Computed values

compound	symmetry	case	method	remark	result
isolated Zr⁰–Tc⁰ atom pair	-	most stable electronic state found, E = 0 for the dissociated atoms	scalar-relativistic LDA	not checked against measurements	interaction energy at a separation of 0.7 Å 832.3 eV; interaction energy at a separation of 0.8 Å 502.1 eV; interaction energy at a separation of 0.9 Å 297.7 eV; interaction energy at a separation of 1 Å 174.9 eV; interaction energy at a separation of 1.1 Å 101.9 eV; interaction energy at a separation of 1.2 Å 57.94 eV
2H-MoTe<sub>2</sub>	-	Re incorporated on the Mo sublattice (Re<sub>Mo</sub>)	r2SCAN+rVV10 with HSE06 band edges	-	max. stable charge state q 1 e; minimum stable charge q<sub>min</sub> 0.00 e
beta-Si<sub>3</sub>N<sub>4</sub>	P6<sub>3</sub>/m	Ga incorporated on the Si sublattice (Ga<sub>Si</sub>), lowest-energy configuration for each charge state	DD-r2SCAN	the supercell may bias an open shell's anisotropy; not checked against measurements	strain derivative of the formation energy in charge state 0 under tensile biaxial strain in the (001) plane -222 meV/%; rate of change of the formation energy with uniaxial-stress tensile strain along [100], q = 0, lowest value over orientations -81 meV/%; strain derivative of the defect formation energy for uniaxial stress along [100] (tensile strain positive), charge state 0, maximum over defect orientations -33 meV/%
adsorbate-free Rh (111) facet	-	O atom (in CO; bonded to C; one of 2 alike) of reacted Mo(CO)6 (split into C4MoO4 (on Rh) and 2 × CO (on Rh)), surface coverage 1.01 nm⁻²	PBEsol ΔSCF on r2SCAN+rVV10 geometries	not checked against measurements; other products may be lower	shift in oxygen 1s binding energy, referred to the vacuum level by adding the adsorbate-free surface's work function, from that of oxygen bonded to carbon in molybdenum hexacarbonyl vapor -4.12 eV
amorphous SiO2 with 4.1 OH per nm²	-	bis(acetylacetonato)dicarbonylruthenium adsorbed on a full inhibitor layer of bis(dimethylamino)dimethylsilane (bound by SiMe2(NMe2)2 + H* → SiC4H12N* + C2H7N; 2.1 per nm²), less one molecule per cell,, 1.45 nm² cell	transition-state theory on optB88-vdW//r2SCAN+rVV10	not checked against measurements; one patch of a glass that a learned potential made; the reference layer relaxed to a lower form; the slab has a lower form; with estimated vibrations	molecular desorption activation energy from the local Arrhenius slope at 250 °C 1.42 eV; log10 of the rate coefficient for molecular desorption in s⁻¹ at 150 °C 1.7; log10 of the rate coefficient for molecular desorption in s⁻¹ at 250 °C 5.0; log10 of the rate coefficient for molecular desorption in s⁻¹ at 350 °C 7.2
fluorinated monoclinic ZrO2(001), with 7.5 bridging F per nm²	-	recoil ejection of F from the surface, primary knock-on atom F in the topmost position, 2 F–Zr bonds to the slab, directed along the normal toward vacuum, 1.07 nm² cell, 0 K	r2SCAN molecular dynamics	not checked against measurements	estimated outward kinetic energy of the ejected F atom after a recoil of 10.14 eV 2.28 eV
an O vacancy in amorphous Ga-Zn oxide (Ga:Zn = 1:2)	-	156-atom sample no. 2	HSE06 + transition-state theory with r2SCAN prefactors	a learned potential made the glass; not checked against measurements; corrected for the glass's own relaxation	log10 of the defect diffusion coefficient in cm²/s for charge state +2 at 100 °C -27.2; log10 of the defect diffusion coefficient in cm²/s for charge state +2 at 200 °C -22.0; log10 of the defect diffusion coefficient in cm²/s for charge state +2 at 300 °C -18.6; log10 of the defect diffusion coefficient in cm²/s for charge state +2 at 400 °C -16.2
an isolated pair of neutral As and Cs atoms	-	lowest electronic state found, spin-unrestricted	scalar-relativistic r2SCAN	-	difference between the numbers of majority- and minority-spin electrons at 1.4 Å 0.00; difference between the numbers of majority- and minority-spin electrons at 1.5 Å 0.00; difference between the numbers of majority- and minority-spin electrons at 1.6 Å 0.00; difference between the numbers of majority- and minority-spin electrons at 1.8 Å 0.00; difference between the numbers of majority- and minority-spin electrons at 2 Å 0.00; difference between the numbers of majority- and minority-spin electrons at 2.2 Å 0.00
α-PdCl2(110)	-	reaction Pd* + 2 Cl* + 2 NH3(g) → Pd vacancy + PdCl2(NH3)2(g) at a top Pd atom (originally bonded to 4 Cl), 1.55 nm² cell	r2SCAN+rVV10	not checked against measurements	total reaction energy per atom removed 1.49 eV
HfRhSn	P-62m	r2SCAN structure	PBEsol + Boltzmann transport with a constant mean free path	the same calculation in r2SCAN missed its lab check; so anisotropic that a polycrystal's value can lie far from the mean; numerically unsure, as it hardly conducts in one direction	Hall carrier density at 295 K from the absolute value of the average Hall coefficient 0.195 ×10²² cm⁻³
H-transfer step from adsorbed CH<sub>2</sub>NH to the Ni(111) surface, CH<sub>2</sub>NH* → CHNH* + H*	-	-	r2SCAN+rVV10//rev-vdW-DF2	not checked against measurements	reaction energy at infinite separation of the adsorbed species -0.32 eV
H-transfer step from adsorbed CH<sub>3</sub>C(CH)CH<sub>2</sub> to the Mo(321) surface, CH<sub>3</sub>C(CH)CH<sub>2</sub>* → CH<sub>3</sub>C(CH)CH* + H*	-	-	r2SCAN+rVV10//rev-vdW-DF2	not checked against measurements	reaction energy at infinite separation of the adsorbed species -0.79 eV